DFT results

With DFT-HSE06, we obtain for calcium metaplumbate (Pnma, #62) a calculated band gap of 1.7 eV.